DFT results

Mg2SiGeP2As2 [P1] (P1 order with 58% unlike pairs) was studied in MS1 (remark: doubtful: it includes the strain energy of another functional's geometry), where its energy relative to the C2 order with 67% unlike pairs equals -0.704 meV/atom.
Br2Cl2H2LiRb [P1] was studied in HSE, where its energy relative to the C2 order with 67% unlike pairs equals 3.762 meV/atom.